Computed values

Within MACE-MPA-0 (machine-learned potential), a substitutional Zn impurity at the Ni site in trigonal NiCuAl (space group P3m1, No. 156) (1/9 substitution) is found to have a substitution energy of 0.01 eV.